KNa2P (space group #59), under biaxial strain of +1.5% in the (001) plane / LDA / mean atomic volume 26.1 Å^3/atom
CuF6LiSr (space group #149), +2.25% [1-100] uniaxial strain / WC / maximum local spin moment 1.114 Bohr magnetons
r-boron nitride (space group #160), under biaxial strain of +1% in the (0001) plane / GFN1-xTB (tight binding) / min. optical phonon freq. at Γ (imag. as negative) 645.1 cm^-1
Al8P7As (space group R3m) / HSE06 / calculated minimum direct band gap 3.017 eV
CdI2-type hafnium(IV) selenide, uniaxial strain ∥ [11-20]: -2.4%, transverse dimensions constant / LDA / strain-induced change in total energy 5.719 meV atom⁻¹ / σ_uniaxial (tensile > 0) -2.909 GPa
In2P4SnZn (space group #121) / PBEsol / CBM effective mass 0.06 m0
V8Pd (space group I4/mmm) / PBEsol / calculated Eg 0.00 eV
aluminium tetraoxycarbide (space group #36), -2% [010] uniaxial strain / PBEsol / min. optical phonon freq. at Γ (imag. as negative) 152.7 cm^-1 / mean clamped-ion dielectric constant 3.376 / n∞ (orientational average) 1.837 [expt.: unstrained Al4CO4 (orthorhombic): refractive index = 2.01 (at 589 nm, greatest principal value)]